Computed values

Within transition-state theory on r2SCAN+rVV10 (no better than guessing on published processes), the initial uptake of MoO2Cl2 after the inhibitor (dimethylamino)trimethylsilane (100 Pa; a full layer wherever it stays) on bare Mo(110) versus β-Si3N4(0001) with 6.0 OH and 6.0 NH per nm² (precursor at 10 Pa) (remark: this method missed its lab check on sticking probabilities; first steps on ideal surfaces, not a film's selectivity; the slab has a lower form; this approach missed its lab check on selectivity; uptake on Mo(110) may be too high; uptake on hydroxylated Si3N4 is rough) is found to have a log10 of the uptake rate on Mo(110) over that on hydroxylated Si3N4 at 250 °C of 11.9, a log10 of the uptake rate on Mo(110) over that on hydroxylated Si3N4 at 400 °C of 10.2 and a log10 of the uptake rate on Mo(110) over that on hydroxylated Si3N4 at 550 °C of 9.1.